Simulation summary

r²SCAN gives a Ga_Mg-Hᵢ pair in B1 magnesia (charge -2, atom: Mg with 1 H at 1.78 Å and 6 O at 2.13 to 2.24 Å, 1.8 Å from the defect) a QTAIM atomic charge of Mg in the ground state of 1.68 e and a defect-induced change in the Bader charge on magnesium of 0.01 e.